We ran r2SCAN on Cl6ScTl3 [P2_1/c, monoclinic] and found that its magnetic moment per atom is 0.00 μB/atom. When SrPb2Sn [P4/mmm] is calculated with PBEsol, the E_form is -0.41 eV/atom. When Al4Mo3O16Zn4 [P6_3mc, hexagonal] is calculated with r2SCAN, the calculated Kane energy at the minimum direct band gap is 0.00 eV. Experiment gives CdSe (α, P63mc) a formation enthalpy of -142 kJ/mol (298.15 K, third-law evaluation of vapour pressures, Knudsen torsion effusion). We ran r²SCAN+rVV10 on zinc-blende cadmium selenide [F-43m, cubic] and found that its E_form is -0.73 eV/atom. We ran r2SCAN on B33 HfNi [Cmcm] and found that its magnetic moment per atom is 0.00 μB/atom. We ran r2SCAN on zirconium carbosulfide MAX phase and found that its line resistivity at 8 nm linewidth and 300 K (square cross-section, r2SCAN) is 37.5 μΩ-cm. We ran r2SCAN on IRb6Se [Amm2, orthorhombic] and found that its magnetic moment per atom is 0.00 μB/atom. We ran r²SCAN+rVV10 on CsHgSbSe3 [Cmc2_1, orthorhombic] and found that its magnetic moment per atom is 0.00 μB/atom. When AcAsO4 [I41/a] is calculated with r²SCAN, with polar phonons by Feynman's polaron, the electron large-polaron effective mass is 0.637 m_0. When hafnium disulfide (HfS2) [Pnma, orthorhombic] is calculated with r²SCAN+rVV10, the magnetic moment per atom is 0.00 μB/atom. We ran r²SCAN+rVV10 on ScGaO2(OH)2 [Pm] and found that its magnetic moment per atom is 0.00 μB/atom. When As2Pb2Sr [R-3m, rhombohedral] is calculated with r²SCAN+rVV10, the calculated E_gap is 0.00 eV.